Simulation summary

cesium silver bromide (CsAgBr2) (R-3m, No. 166) by HSE12s → theoretical lowest direct band-gap energy E_dir 3.890 eV
MgCN2 (magnesium carbodiimide) (P6_3/mmc, No. 194), applied [1-100]–[11-20] shear of +0.75% by hybrid DFT (HSE06) → theoretical lowest direct band-gap energy E_dir 5.343 eV